At the r²SCAN+rVV10//rev-vdW-DF2 level, the elementary step CH$_3$CH(CH)NCHCNC(CH$_3$)CH$_3$* → CH$_3$C(CH$_3$)NCCHN* + CH$_3$CHCH* on CoSi$_2$(110) with mixed Co/Si termination (remark: the same calculation in rev-vdW-DF2 missed its lab check) shows an activation energy from the adsorbed reactant of 0.75 eV.